| Formula | Space group | Case | Theory | Remark | Result |
|---|---|---|---|---|---|
| Mg4SnW2O12 | R-3 | (0001) surface | r2SCAN | - | surface energy 0.83 J/m² |
| BeAlB | F-43m, no. 216 | temperature: 300, grain: 20 | Boltzmann equation in r²SCAN+rVV10 | without scattering by electrons | mean lattice thermal conductivity at 300 K by the Boltzmann equation in r2SCAN 30.05 W/(m K); lattice thermal conductivity in its worst direction at 300 K by the Boltzmann equation in r2SCAN 30.05 W/(m K); ratio of the best direction's lattice thermal conductivity to the worst's at 300 K by the Boltzmann equation in r2SCAN 1.00; mean lattice thermal conductivity in r2SCAN with dispersion forces at 300 K in grains of 20 nm 9.5 W/(m K) |
| LuNbO3 | Ima2, no. 46 | nonmagnetic calculation | r²SCAN+rVV10 | - | formation energy -3.35 eV per atom |
| LiNbTeSe | P63mc, no. 186 | - | r2SCAN | - | bulk modulus 59 GPa |
| Y2BC2 | I4/mmm | - | r2SCAN | - | phonon-limited resistivity at 300 K 29.4 μΩ cm |
| La3Cu3BiSb3 | R3c, no. 161 | (02-21) face | r2SCAN | may be polar | surface energy 1.02 J/m² |
| PtGe2 | Pnnm | - | r2SCAN | - | spin polarisation of the current, negative for the minority spin 0.00 %; lowest plasma frequency of any direction 3.90 eV; highest plasma frequency of any direction 5.00 eV; resistivity times mean free path 17.1 10⁻¹⁶ Ω m²; resistivity times mean free path, along the best axis 14.0 10⁻¹⁶ Ω m²; resistivity times mean free path, along the worst axis 19.9 10⁻¹⁶ Ω m² |
| ordered GeAs1.5P0.5 | Pmm2, no. 25 | temperature: 900, bands: hse06, carriers: holes, doping: 19 | perturbation theory (r²SCAN) | - | electronic permittivity, as AMSET was given it 12.3 |
| GeOF2 | C2/c | - | HSE06 | - | highest vibration at Γ, without the longitudinal shift, in HSE06 972 cm⁻¹; strength of the strongest infrared line in HSE06 514 km/mol per formula unit; strength per volume of all the infrared lines in HSE06 43.64 km/mol per Å³; share of the strongest infrared line in the strength of all, in HSE06 27 % |
| SrBiTi2O6 | Fm-3m, no. 225 | - | r2SCAN | - | shear modulus 84 GPa; Young's modulus 220 GPa |
| CuTiF6 | P2/c, no. 13 | - | derived from displacements and Berry phases for the dielectric response (r²SCAN+U+rVV10) | - | lowest polar vibration 84 cm⁻¹ |
| ScZrTiB6 | P6mm, no. 183 | - | r2SCAN | - | density 4.79 g/cm³; energy above competing phases 11 meV/atom; cohesive energy 6.75 eV/atom; states at Fermi level 0.18 per eV per atom |
| Pd2Ag3Zn | P4/mmm, no. 123 | - | PBEsol | - | phonon-limited resistivity at 300 K along the best direction 2.21 μΩ cm; ratio of the highest to the lowest resistivity by direction 1.13; phonon-limited resistivity at 77 K by Ziman's formula 0.43 μΩ cm; rise of the phonon-limited resistivity with temperature at 300 K 0.353 % per K; Drude lifetime of the electrons at 300 K 41.0 fs; plasma energy in PBEsol 7.06 eV |
| Li3Ti4O8 | R-3m, no. 166 | - | r2SCAN | - | magnetic moment 0.00 μB per atom |
| Ca4LuO(BO3)3 | Cm | - | r²SCAN, at 300 K with vibrations | - | volume at 300 K with vibrations by r2SCAN 12.34 Å³ per atom |
| PtGeSe | Pca21, no. 29 | - | r²SCAN+rVV10 | - | formation energy -0.62 eV per atom |